Simulation summary

[r2SCAN with HSE06 band edges] SrSnTeO6 (P312, trigonal), point defect Sb_Sn (remark: further charges may be stable): number of unpaired electrons per defect of charge +1 = 0.00, number of unpaired electrons per defect of charge 0 = 1
[r2SCAN+rVV10] NiV2Se4S2 (C2/m, monoclinic): exfoliation energy = 25.3 meV/Å^2, layer exfoliation energy (ΔE_exf) = 79 meV per atom, single-layer electronic density of states at the Fermi energy = 0.26 per eV per atom, valence–conduction band overlap in the monolayer = 0.56 eV, work function of the layer = 5.46 eV